* MgH (space group Fm-3m): PBE density ρ 1.79 g/cm3, E_hull (compound itself excluded from the hull) 362 meV atom⁻¹, cohesive energy 1.66 eV per atom, total density of states (TDOS) at EF 0.43 per eV per atom
* Pt2Ga2Sn (space group P-3m1): PBEsol density ρ 11.67 g/cm3, total density of states (TDOS) at EF 0.37 per eV per atom
* IrPS (space group Pmn2_1): r2SCAN density ρ 9.03 g/cm3, E_hull (compound itself excluded from the hull) 46 meV atom⁻¹, cohesive energy 5.33 eV per atom; vs experiment: IrPS (pyrite type): density = 9.4 g/cm³ (298 K, X-ray density)
* AuTeSe (space group P2/c): r2SCAN+rVV10 density ρ 9.02 g/cm3, E_hull (compound itself excluded from the hull) 40 meV atom⁻¹, cohesive energy 3.06 eV per atom, total density of states (TDOS) at EF 0.20 per eV per atom
* BaCuGa3 (space group I4mm): r2SCAN density ρ 6.40 g/cm3, E_hull (compound itself excluded from the hull) 46 meV atom⁻¹, cohesive energy 3.28 eV per atom, total density of states (TDOS) at EF 0.40 per eV per atom
* Na2Au (space group I4/mmm): PBE density ρ 5.50 g/cm3, E_hull (compound itself excluded from the hull) 58 meV atom⁻¹, cohesive energy 1.96 eV per atom, total density of states (TDOS) at EF 0.30 per eV per atom
* tetragonal LaVO4 (space group I4_1/amd): r2SCAN density ρ 4.62 g/cm3, E_hull (compound itself excluded from the hull) -172 meV atom⁻¹, cohesive energy 6.61 eV per atom
* TiRhP (space group Pnma): r2SCAN density ρ 7.36 g/cm3, E_hull (compound itself excluded from the hull) -180 meV atom⁻¹, cohesive energy 5.75 eV per atom, total density of states (TDOS) at EF 0.14 per eV per atom